First-principles data

r²SCAN gives Mg4Mo3WN8 (space group Imm2) a mean atomic volume of 10 Å³ per atom.